Computed values

At the PBEsol level, a (1 0 0)-oriented orthorhombic ordered Ga₀.₅Al₀.₅Sb surface (space group Pmn2₁) (8.7 Å film) shows an EA of 3.92 eV. At the r2SCAN level, a (112̄0)-oriented trigonal ordered Ga₀.₇₅Al₀.₂₅P₀.₅Sb₀.₅ surface (space group P3m1) (6.1 Å film) shows an EA of 4.61 eV. At the HSE06 level, a (0 1 0)-oriented monoclinic ordered Hg₀.₅Zn₀.₅S surface (space group Cm) (9.8 Å film) shows an EA of 4.20 eV. At the HISS level, a (112̄0)-oriented film of PbSnTe₂ (about 9 Å thick ({110} on the underlying cubic axes), with S for the outermost Te) shows an EA of 3.52 eV. At the r2SCAN+rVV10 level, a Sn atom occupying a Bi lattice site in a sheet of NiBi₂F₈ (1 in 6) (remark: not the ground state; doubtful) shows an EA of 5.53 eV. According to HSE06, a (1 0 0)-oriented orthorhombic Bi₂SSe₂ surface (space group Pnma) (11.5 Å film) has an EA of 4.16 eV. At the PBEsol level, a (1 0 0)-oriented tetragonal Cs₂NbSeCl₅ surface (space group I4mm) (10.9 Å film) shows an EA of 4.64 eV. At the r2SCAN+D3(BJ) level, a 2D sheet of monoclinic Ga₆Te₂Se₃S (space group Cm) (2 layers) (remark: doubtful) shows an EA of 3.93 eV. According to r2SCAN+SOC, a (0 0 1)-oriented triclinic Sc₂GeTe₄ surface (space group P1̄) (12.8 Å film) has an EA of 4.64 eV. According to PBEsol, a (1 0 0)-oriented tetragonal In₂GaAs₂Sb surface (space group I4̄m2) (6.4 Å film) has an EA of 4.50 eV. According to r2SCAN, a (112̄0)-oriented rhombohedral InGa₂BAs₄ surface (space group R3m) (5.9 Å film) has an EA of 4.42 eV. According to PBEsol, a (001)-oriented film of LaBiO₄ (about 10 Å thick (on the ordered crystal's own axes), with Se for the outermost O) has an EA of 5.51 eV. According to r2SCAN, a (0 1 0)-oriented monoclinic K₂CaSn₂S₄ surface (space group C2/m) (8.1 Å film) has an EA of 3.08 eV. According to r2SCAN, a (1 1 0)-oriented tetragonal ordered LaAs₀.₅Sb₀.₅ surface (space group P4/mmm) (9.4 Å film) has an EA of 3.82 eV. According to HISS, the (001) surface of CaZnO2 (space group Pnma) (5.3 Å film) has an EA of 2.36 eV. According to r2SCAN, a (0 1 0)-oriented monoclinic ordered In₀.₅Ga₀.₅P₀.₇₅As₀.₂₅ surface (space group Cm) (6.0 Å film) has an EA of 4.34 eV.